r²SCAN+rVV10 predicts that a free-standing HfO2 slab (parent phase: antipolar orthorhombic Pbca, orientation: (210), cation layers: 3) (indexed on a 10.0 × 5.2 × 5.0 Å cell, bare) (remark: not checked against measurements; it may have no barrier to the lower form; only metastable; the k-mesh can miss a band edge) has an E_vac − E_CBM at the surface with the higher vacuum level of 2.17 eV.